Calculated properties

Al(C4O4)(OH)·3H2O (#2) by r2SCAN+rVV10 → electron density-of-states effective mass 16 m0, conduction band effective density of states N_c at 300 K 1.7e+21 per cm³, ΔE to next CB 0.01 eV, hole mass 12 m0, m_h* (DOS) 12 m0, effective density of states for holes at T = 300 K 1.1e+21 per cm³